DFT results

BeHg₂Zn₂Se₅ in I4̄m2, #119, -2.4% [100] uniaxial strain | DFT-HSE06 | computed band-gap energy: 1.3 eV
RuAsTe in P2₁/c, #14, applied [100]–[010] shear of +3.6% | RS-DDH | computed direct gap E_g,dir: 1.491 eV